Computed values

## monoclinic Tl₄IrS₄ [C2/m, #12]
MACE-MPA-0 (machine-learned potential) results
volume per atom: 25.4 Å³/atom

## tetragonal MoCo₂Ti [I4/mmm, #139], at 5 GPa
PBEsol results
density of states within about 0.2 eV of the Fermi energy: 1.080 states/eV per atom
average Fermi velocity: 3.469 10⁵ m/s

## monoclinic Re₂MoTe₆ [C2/m, #12], at 2 GPa
r²SCAN+rVV10 results
volume per atom: 24.0 Å³/atom

## triclinic C₁₆H₁₆N₂S₄ [P-1, #2]
DD-RSH-CAM results
computed band-gap energy: 4.31 eV

## trigonal RuCo₄Ni [P3m1, #156]
MACE-MPA-0 (machine-learned potential) results
bulk modulus: 205 GPa

## Mn2FeCo4Ni5 [Pmm2], -1.5% biaxial strain in the (001) plane
PBEsol results
longest Ni bond length in the first coordination shell: 2.492 Å
out-of-plane strain ε_⊥ for the (001) orientation: 1.672 %

## tetragonal MnAg₃ [I4/mmm, #139], on the lattice of MnPd3
HSE06 results
density of states within about 0.2 eV of the Fermi energy: 0.255 states/eV per atom
spin polarization P close to the Fermi level: -20.61 %
maximum local spin moment: 4.450 μB

## La2Mn2CSi2 [C2/m]
PET-OMat-S (machine-learned potential) results
volume per atom: 18.2 Å³/atom

## tetragonal CaCrO₂ [P4/mmm, #123]
RPA@r²SCAN results
remark: not the ground state
formation enthalpy: -2.40 eV/atom

## ε-Bi₂O₃
DD-RSH-CAM results
computed band-gap energy: 3.79 eV
experiment: Bi2O3 (α): band gap = 2.85 eV (indirect)

## monoclinic HfZrMo₄O₁₆ [C2, #5], +1% biaxial strain in the (001) plane
WC results
remark: doubtful
direction-averaged hole mass m_h (harmonic mean): 2.089 m_e

## tetragonal Sc₂Zn [I4/mmm, #139]
vdW-DF3-opt2 results
remark: doubtful: it includes the strain energy of another functional's geometry
formation enthalpy: -0.23 eV/atom

## CaHF [P4/nmm]
HSE06 results
computed band-gap energy: 3.82 eV

## trigonal Ru₂Mn [P-3m1, #164], on the lattice of Fe2Mn
TM results
density of states within about 0.2 eV of the Fermi energy: 1.235 states/eV per atom
average Fermi velocity: 3.545 10⁵ m/s
spin polarization P close to the Fermi level: 32.79 %
maximum local spin moment: 1.660 μB

## Cu₂BrI, free-standing 2D crystal
r2SCAN results
remark: doubtful
E_vac − E_VBM: 5.23 eV

## monoclinic Zr₃TaC₂ [C2/m, #12]
PBEsol results
bulk modulus: 155 GPa